First-principles data

Be3Mg3SeTe5 (space group P3m1)
functional: HSEsol
me*: 0.43 m0

Li2HCl (space group R-3m), (0001) biaxial strain, ε = +2%
functional: PBEsol
me*: 0.47 m0

CdSnZn2Te4 (cadmium tin zinc telluride) (space group Aem2)
functional: AM05
me*: 0.23 m0

Pb5SnS3Te3 (space group P3m1), +1.2% [0001] uniaxial strain
functional: GLLB-SC
me*: 0.17 m0

K3Mg2F7 (potassium magnesium fluoride) (space group I4/mmm)
functional: TM
me*: 0.61 m0

BaAg2SiTe3Se (space group Cmm2)
functional: TASK
me*: 0.26 m0

Mg2CdSn3O6 (magnesium cadmium tin oxide) (space group Cm)
functional: HSE06+D3
me*: 0.29 m0

Ba3CaGe2O8 (space group P-3m1)
functional: r2SCAN
me*: 0.41 m0

Pb3ZnS2Se2 (space group R3m)
functional: r2SCAN
me*: 0.26 m0

NbOBrI2 (space group C2/m)
functional: mBEEF
me*: 2.14 m0

K5Br4I (space group C2/m)
functional: r2SCAN
me*: 0.38 m0

ordered Ga0.2Al0.8As (space group I-4m2), under uniaxial strain of +2% in the [110] direction, other dimensions fixed
functional: r2SCAN
remark: doubtful
me*: 0.21 m0

PbBi2O6 (space group P-31m)
functional: rMS-RPBEl
me*: 0.37 m0

Zn3CdGa2N2O4 (space group P1), -1.5% [100] uniaxial strain
functional: r2SCAN
me*: 0.16 m0

C20H14S2 (space group P21/c)
functional: TASK
me*: 3.73 m0

Sr2CaB2Se6 (space group C2/m), on the lattice of Ba2CaB2Se6
functional: GLLB-SC
me*: 1.00 m0

Mg2SbN3 (space group C2/c)
functional: PBEsol
me*: 0.20 m0

Mg6SSeTe4 (space group P3m1), +2.25% shear strain between [0001] and [11-20]
functional: HSE06
me*: 0.25 m0

ordered MgS0.25Te0.75 (space group R3m)
functional: LDA
me*: 0.22 m0

HP1-SiS2
functional: GLLB-SC
me*: 0.70 m0

Mg2HfZrN4 (magnesium hafnium zirconium nitride) (space group P2/m), (001) biaxial strain, ε = +2%
functional: r2SCAN
remark: doubtful
me*: 0.39 m0

RbCl2 (space group I4/mmm), +1.5% biaxial strain in the (110) plane
functional: AM05
me*: 1.42 m0

Cs2Te3 (space group Cmc21), -2% uniaxial strain along [100]
functional: AM05
me*: 0.49 m0

BNH2 (space group P43212), at 2 GPa
functional: r²SCAN+D3(BJ)
me*: 1.33 m0